DFT results

| formula | symmetry | system | method | remark | result |
|---|---|---|---|---|---|
| cubic Li2AuGa | F-43m | Fuchs–Sondheimer p = 0, no grain-boundary scattering, averaged over orientations | r2SCAN + SOC + a Boltzmann size-effect model | not checked against measurements; its bulk resistivity comes from a calculation that missed its lab check | thin-film resistivity at 295 K and 5 nm thickness 17.5 μΩ·cm; thin-film resistivity at 295 K and 10 nm thickness 13.3 μΩ·cm; thin-film resistivity at 295 K and 20 nm thickness 11.1 μΩ·cm; thin-film resistivity at 295 K and 50 nm thickness 9.75 μΩ·cm |
| PtCd | P4/mmm | (001) top surface, current along [100], single crystal with fully diffuse surfaces | r2SCAN + a Boltzmann size-effect model | not checked against measurements; its bulk resistivity comes from a calculation that missed its lab check | thin-film resistivity at 295 K and 5 nm thickness 21.0 μΩ·cm; thin-film resistivity at 295 K and 10 nm thickness 13.4 μΩ·cm; thin-film resistivity at 295 K and 20 nm thickness 9.01 μΩ·cm |
| orthorhombic Nb2B3 | Cmcm | J ⟂ [100] within the (011) surface plane, single crystal, Fuchs-Sondheimer-type diffuse surfaces with p = 0 | r2SCAN + a Boltzmann size-effect model | not checked against measurements; its bulk resistivity comes from a calculation that missed its lab check | thin-film resistivity at 295 K and 5 nm thickness 31.1 μΩ·cm; thin-film resistivity at 295 K and 10 nm thickness 23.9 μΩ·cm; thin-film resistivity at 295 K and 20 nm thickness 20.0 μΩ·cm |
| FeB-type TiSi | Pnma | (101) top surface, current along [010], single crystal with fully diffuse surfaces | r2SCAN + a Boltzmann size-effect model | not checked against measurements; its bulk resistivity comes from a calculation that missed its lab check | thin-film resistivity at 295 K and 5 nm thickness 47.2 μΩ·cm; thin-film resistivity at 295 K and 10 nm thickness 34.4 μΩ·cm; thin-film resistivity at 295 K and 20 nm thickness 27.2 μΩ·cm |
| NiAs-type NiBi | P63/mmc | single-crystalline, (11-20) top surface, I ∥ [0001], specularity parameter p = 0 at all surfaces | r2SCAN + a Boltzmann size-effect model | not checked against measurements; its bulk resistivity comes from a calculation that missed its lab check | thin-film resistivity at 295 K and 5 nm thickness 26.8 μΩ·cm; thin-film resistivity at 295 K and 10 nm thickness 19.5 μΩ·cm; thin-film resistivity at 295 K and 20 nm thickness 15.6 μΩ·cm |
| trigonal Ta2N | P-3m1 | Fuchs–Sondheimer p = 0, no grain-boundary scattering, averaged over orientations | r2SCAN + SOC + a Boltzmann size-effect model | not checked against measurements; its bulk resistivity comes from a calculation that missed its lab check | thin-film resistivity at 295 K and 5 nm thickness 31.7 μΩ·cm; thin-film resistivity at 295 K and 10 nm thickness 26.0 μΩ·cm; thin-film resistivity at 295 K and 20 nm thickness 23.2 μΩ·cm; thin-film resistivity at 295 K and 50 nm thickness 21.7 μΩ·cm |
| orthorhombic Al6Re | Cmcm | Fuchs–Sondheimer p = 0, no grain-boundary scattering, averaged over orientations | RPBE + a Boltzmann size-effect model | not checked against measurements; its bulk resistivity comes from a calculation that missed its lab check | thin-film resistivity at 295 K and 5 nm thickness 99.7 μΩ·cm; thin-film resistivity at 295 K and 10 nm thickness 80.8 μΩ·cm; thin-film resistivity at 295 K and 20 nm thickness 71.0 μΩ·cm; thin-film resistivity at 295 K and 50 nm thickness 65.5 μΩ·cm |
| cubic Li2AuIn | F-43m | Fuchs–Sondheimer p = 0, no grain-boundary scattering, averaged over orientations | PBEsol + a Boltzmann size-effect model | not checked against measurements; its bulk resistivity comes from a calculation that missed its lab check | thin-film resistivity at 295 K and 5 nm thickness 17.6 μΩ·cm; thin-film resistivity at 295 K and 10 nm thickness 13.3 μΩ·cm; thin-film resistivity at 295 K and 20 nm thickness 10.9 μΩ·cm; thin-film resistivity at 295 K and 50 nm thickness 9.52 μΩ·cm |
| orthorhombic LaPt | Cmcm | single-crystalline, (110) top surface, I ∥ [001], specularity parameter p = 0 at all surfaces | r2SCAN + a Boltzmann size-effect model | not checked against measurements; its bulk resistivity comes from a calculation that missed its lab check | thin-film resistivity at 295 K and 5 nm thickness 20.7 μΩ·cm; thin-film resistivity at 295 K and 10 nm thickness 17.4 μΩ·cm; thin-film resistivity at 295 K and 20 nm thickness 15.7 μΩ·cm |
| C49 TiSi2 | - | Fuchs–Sondheimer p = 0, no grain-boundary scattering, averaged over orientations | r2SCAN + a Boltzmann size-effect model | not checked against measurements; its bulk resistivity comes from a calculation that missed its lab check | thin-film resistivity at 295 K and 5 nm thickness 47.8 μΩ·cm; thin-film resistivity at 295 K and 10 nm thickness 35.1 μΩ·cm; thin-film resistivity at 295 K and 20 nm thickness 28.1 μΩ·cm; thin-film resistivity at 295 K and 50 nm thickness 23.7 μΩ·cm |
| WRh3 | P63/mmc | (10-11) top surface, current along [-12-10], single crystal with fully diffuse surfaces | r2SCAN + a Boltzmann size-effect model | not checked against measurements; its bulk resistivity comes from a calculation that missed its lab check | thin-film resistivity at 295 K and 5 nm thickness 35.4 μΩ·cm; thin-film resistivity at 295 K and 10 nm thickness 29.2 μΩ·cm; thin-film resistivity at 295 K and 20 nm thickness 26.0 μΩ·cm |
| cubic LiPdIn2 | Fm-3m | Fuchs–Sondheimer p = 0, no grain-boundary scattering, averaged over orientations | PBEsol + a Boltzmann size-effect model | not checked against measurements; its bulk resistivity comes from a calculation that missed its lab check | thin-film resistivity at 295 K and 5 nm thickness 21.7 μΩ·cm; thin-film resistivity at 295 K and 10 nm thickness 16.0 μΩ·cm; thin-film resistivity at 295 K and 20 nm thickness 12.8 μΩ·cm; thin-film resistivity at 295 K and 50 nm thickness 10.9 μΩ·cm |